crystal, space group, theory, average surface energy γ_avg of the Wulff particle [J/m2], Wulff shape flatness, particle elongation (Gibbs–Wulff construction), Wulff crystal sphericity, 5 nm particle formation energy [eV/atom]
Sc2ZrN3, P2/m, r2SCAN+rVV10, 1.76, 1.001, 1, 0.81, -2.038